First-principles data

| Formula | Symmetry | System | Functional | Remark | Result | measured |
|---|---|---|---|---|---|---|
| SnGe2SiO8 | C2/m | - | PET-OMat-S (machine-learned potential) | - | Hill shear modulus 124.4 GPa; Hill Young's modulus EH 309.1 GPa; Poisson's ratio (Voigt–Reuss–Hill average) 0.243; aggregate compressional wave velocity VP 7.918 km s⁻¹; shear sound speed (polycrystalline) 4.615 km s⁻¹; Debye characteristic temperature from elastic data 708.5 K | - |
| TiGeO4 | I-4m2 | (001)-plane biaxial strain: -1% | HSE06 | - | calculated electronic band gap 4.18 eV | - |
| Zr2SSe2Te | Cm | under uniaxial strain of -0.5% in the [010] direction | rev-vdW-DF2 | - | density of states within about 0.2 eV of the Fermi energy 0.129 states/eV per atom; strain-induced change in total energy 0.229 meV/atom; uniaxial stress (tension positive) -0.433 GPa | - |
| PbVAsO6 | P312 | - | r2SCAN | - | cell length a 4.968 Å; c lattice constant 5.365 Å; mass per unit volume 6.212 g/cm^3; mean nearest-neighbor separation 1.917 Å | - |
| CdPb5Se6 | C2/m | - | PBEsol | - | calculated lowest direct band-gap energy E_dir 0.619 eV | - |
| CsSnTe3 | P-1 | - | r2SCAN | doubtful | direction-averaged hole mass mh (harmonic mean) 1.028 m_0 | - |
| Na2Li2BaP2 | R-3m | - | LDA | - | calculated electronic band gap 0.79 eV | - |
| Ta2NiAu | P4mm | - | r2SCAN | - | mean atomic volume 15.9 Å³ per atom | - |
| MgAg2Cu | I4/mmm | (110)-plane biaxial strain: -2.4% | PET-OMAD-S (machine-learned potential) | without LO-TO splitting | highest-frequency Γ mode without LO–TO splitting 283 cm^-1 | - |
| Rb2SeO2F4 | I4/m | cell parameters taken from Rb2TeO2F4 | PBEsol | - | minimum optical phonon frequency ω_min at the Γ point (imaginary modes negative) 51.78 cm^-1; one-third of the trace of the high-frequency dielectric tensor 2.125; mean long-wavelength refractive index 1.458; linear birefringence (e-ray index minus o-ray index) 0.033 | - |
| CoPt3Al4 | R3 | - | r2SCAN | - | cell length a 6.817 Å; c lattice constant 8.301 Å; mass per unit volume 11.21 g/cm^3; mean nearest-neighbor separation 2.490 Å; smallest first-neighbour distance of platinum 2.503 Å; maximum first-shell bond length around platinum 2.994 Å | - |
| Y2AlN3 | Immm | (010) plane strained biaxially by +2.4%, remaining dimensions unchanged | r2SCAN | without LO-TO splitting | highest-frequency Γ mode without LO–TO splitting 554 cm^-1 | - |
| HfSi5C6 | R3 | (0001)-plane biaxial strain: +3% | CHGNet 0.3.0 (machine-learned potential) | - | strain-induced change in total energy 14.76 meV/atom; average in-plane stress (tensile positive) 7.713 GPa | - |
| Hf3Te2SH3Br3 | Cm | - | r2SCAN+D3(BJ) | - | formation energy per atom -1.23 eV atom⁻¹ | - |
| VFeCoZn | F-43m | - | PBEsol | - | incompressibility 235 GPa | - |
| wurtzite zinc(II) sulfide | - | uniaxial strain ∥ [11-20]: -2.4%, transverse dimensions constant | PBEsol | - | calculated electronic band gap 2.16 eV | unstrained ZnS (2H, P63mc): band gap 3.91 eV (2 K, gap at Gamma) |